formula	symmetry	case	functional	remark	result
β-Si3N4	P63/m	B on Si's site next to B on Si's site, charge -1, spin 1/2, about Cs symmetry	PBEsol on HSE06 geometries	-	total spin population on the B atoms -0.01 electrons; total spin population on the N atoms 1.00 electrons; total spin population on the Si atoms 0.01 electrons
h-boron nitride	P6₃/mmc, No. 194	H–H complex (Hᵢ–Hᵢ), experimental lattice parameters, q = +1, S = 1/2, approximately Cs symmetry	r²SCAN on HSE06 geometries	this charge is never the stable one	total spin population on the B atoms 0.09 electrons; total spin population on the H atoms 0.33 electrons; total spin population on the N atoms 0.57 electrons
Si (elemental silicon)	-	B–Zn complex (B_Si–Zn_Si), charge state 0, total spin 1/2, point group approx. Cs	PBEsol on HSE06 geometries	the ground state is unsure; probably depends on the cell's size	total spin population on the B atoms 0.01 electrons; total spin population on the Si atoms 0.91 electrons; total spin population on the Zn atoms 0.08 electrons
α-quartz SiO2	P3221	B on Si's site next to Ge on Si's site, charge 0, spin 1/2, about C1 symmetry	r²SCAN on HSE06 geometries	-	total spin population on the B atoms 0.00 electrons; total spin population on the Ge atoms -0.01 electrons; total spin population on the O atoms 1.01 electrons; total spin population on the Si atoms 0.00 electrons
sinoite (disilicon dinitride oxide)	-	B–vacancy complex (B_Si–Va_O), q = 0, S = 1/2, approximately C1 symmetry	DD-PBE0 on HSE06 geometries	-	total spin population on the B atoms 0.02 electrons; total spin population on the N atoms 0.27 electrons; total spin population on the O atoms 0.03 electrons; total spin population on the Si atoms 0.69 electrons
4H-carborundum	-	B–H complex (B_Si–Hᵢ), 4H, charge state -1, S = 1/2, hexagonal Si site, approximately C_3v symmetry	HSE06 hybrid DFT	-	total spin population on the B atoms 0.33 electrons; total spin population on the C atoms 0.24 electrons; total spin population on the H atoms 0.03 electrons; total spin population on the Si atoms 0.39 electrons
GaN (gallium mononitride)	-	B–B complex (B_Ga–B_Ga), q = +1, S = 1/2, approximately C1 symmetry	HSE06 hybrid DFT	-	total spin population on the B atoms -0.01 electrons; total spin population on the Ga atoms 0.00 electrons; total spin population on the N atoms 1.01 electrons